| compound | symmetry | case | functional | smallest-magnitude principal value of the ¹³C hyperfine tensor [MHz] | intermediate-magnitude principal value of the ¹³C hyperfine tensor [MHz] | ¹³C hyperfine principal value A<sub>zz</sub> (largest in magnitude) [MHz] | core-polarization correction to the ¹³C Fermi-contact hyperfine coupling [MHz] |
|---|---|---|---|---|---|---|---|
| 4H-SiC | P6<sub>3</sub>mc | Zn<sub>Si</sub>, 4H polytype, charge +1, spin 3/2, on the hexagonal site of Si, about C3v symmetry, nucleus: C with 4 Si at 1.88 to 1.90 Å, 2.95 Å from the atom with the most spin, mean of 3 alike | HSE06 | 1.08 | 1.18 | 6.10 | -1.84 |
| C | Fd-3m | O on C's site, charge -1, spin 1/2, about Cs symmetry, nucleus: C with 3 C at 1.47 to 1.49 Å, with the most spin | HSE06 | 103 | 103 | 298 | -77.5 |